tetragonal Ti4RhPd in P4/mmm, (110) surface plane, 8.6 Å thick film by BEEF-vdW → vacuum work function 4.24 eV
TaRh3, (0001)-oriented slab, with a thickness of about 11 Å by SOGGA → vacuum work function 4.98 eV
tetragonal PtPd3 in I4/mmm, (100) surface plane, 3.9 Å thick film by hybrid DFT (HSE06) → vacuum work function 5.11 eV
monoclinic Ta8Nb3 in C2/m, (110) surface plane, 4.4 Å thick film by DFT (PBEsol) → vacuum work function 4.18 eV
orthorhombic Al2VO5 in Cmcm, (010) surface plane, 9.3 Å thick film by r2SCAN+D3(BJ)-ATM → vacuum work function 5.06 eV
InGaBi2 in C2/m, (110) surface, 12.8 Å film by DFT (r2SCAN) → vacuum work function 4.10 eV
hexagonal CaMgIn in P-62m, (10-10) surface plane, 6.9 Å thick film by DFT (PBEsol) → vacuum work function 3.07 eV
monoclinic Pd8CuIn2 in C2/m, (100) surface plane, 6.7 Å thick film by DFT (PBEsol) → vacuum work function 4.47 eV
monoclinic Nb5V in C2/m, (100) surface plane, 9.7 Å thick film by DFT (PBEsol) → vacuum work function 3.83 eV
tetragonal BaPt2Al2 in P4/nmm, (100) surface plane, 6.6 Å thick film by rev-vdW-DF2 → vacuum work function 3.57 eV
RbMnSe2 in I-4m2, (100) surface, 3.9 Å film by DFT (PBEsol) → vacuum work function 4.43 eV
orthorhombic ZrTa2C in Cmmm, (100) surface plane, 7.2 Å thick film by hybrid DFT (HSE06) → vacuum work function 4.50 eV
HfAuAg, (110)-oriented slab, approx. thickness 8 Å, Hg instead of the outermost Ag by DFT (PBEsol) → vacuum work function 4.50 eV
orthorhombic ScNbB3 in Cmcm, (001) surface plane, 10.9 Å thick film by DFT (r2SCAN) → vacuum work function 3.79 eV
hexagonal Sc2InSe in P63/mmc, (11-20) surface plane, 9.1 Å thick film by r2SCAN+SOC → vacuum work function 3.05 eV
Heusler MnRu2Ga in Fm-3m, (110) surface plane, 8.4 Å thick film by SOGGA (remark: not the ground state) → vacuum work function 4.61 eV